Co<sub>2</sub>Si<sub>2</sub>V (I4/mmm, tetragonal), constrained to the Co<sub>2</sub>ZrSi<sub>2</sub> lattice by LAK → net moment 0.61 μB per atom